DFT results

Calculations on the H_Si defect 3.8 Å beneath the Co/Si-terminated (110) surface of CoSi₂ with BEEF-vdW on rescaled rev-vdW-DF2 geometries (remark: the same calculation in rev-vdW-DF2 missed its lab check on pure metals) yield an energy to substitute H for Si, with H from ½ H₂(g) and Si returned to Si(s) of 2.00 eV.
Calculations on substitutional I at the Ni site 4.3 Å below the Al-terminated NiAl(100) surface with BEEF-vdW on rescaled rev-vdW-DF2 geometries (remark: the same calculation in rev-vdW-DF2 missed its lab check on pure metals; the clean slab may be magnetic) yield a substitutional defect formation energy E_f (I source: gaseous HI − ½ H₂, Ni sink: ferromagnetic solid Ni) of 5.99 eV.
Calculations on Ge_Si in TiSi(210) (Si/Ti-terminated, site depth 5.0 Å) (lattice constants b < c < a) with r2SCAN+rVV10 on rescaled rev-vdW-DF2 geometries (remark: the same calculation in rev-vdW-DF2 missed its lab check on pure metals) yield a Ge_Si defect formation energy with chemical potentials from solid Ge and solid Si of 0.35 eV.